Calculated properties

| Formula | Symmetry | Case | Functional | Electron work function [eV] |
|---|---|---|---|---|
| PtAg3(11-20) | R-3m | 5.6 Å thick | WC | 4.22 |
| BaPdInSn2(100) | I4mm | 4.8 Å thick | r2SCAN+SOC | 3.60 |
| TaNbMoP3(010) | Cm | 6.5 Å thick | r²SCAN | 4.26 |
| NiPt | P3m1 | (11-20) surface, 8.0 Å film | LDA | 5.18 |
| In3Se(11-20) | R-3m | 5.9 Å thick | rev-vdW-DF2 | 4.11 |
| Sr2AgGa(110) | P4/mmm | 13.5 Å thick | v2-sregTM | 2.84 |
| HfTi2V2N5(110) | I4/mmm | 6.3 Å thick | GGA-PBEsol | 3.11 |
| Au2Ag3Zn6 | - | thin film exposing the (001) face, thickness t ≈ 10 Å (ordered-cell indices), Pt substitution at the outermost Au sites | HISS | 4.67 |
| Ge2S3Te | - | free-standing 2D crystal | HSE | 5.25 |
| Rh3In(100) | Pmmn | 9.0 Å thick | rMS-RPBEl | 4.59 |
| Ru3RhAl4(110) | P4/mmm | 6.3 Å thick | r²SCAN | 4.76 |
| SrMg2PtIn(100) | I4mm | 6.6 Å thick | LDA | 2.98 |